Simulation summary

HSE06 run on wurtzite AlN (P63mc), K on Al's site, charge -2 finished: separation between the potassium atom and each of its 3 nearest nitrogen atoms = 2.32 Å, longitudinal force constant Φ_L(K–N) for the 3 N atoms nearest to K = 7.4 eV/Å², K–N distance (4th nearest N atom) = 2.38 Å, spring constant along the line from potassium to the 4th closest nitrogen atom = 6.3 eV/Å²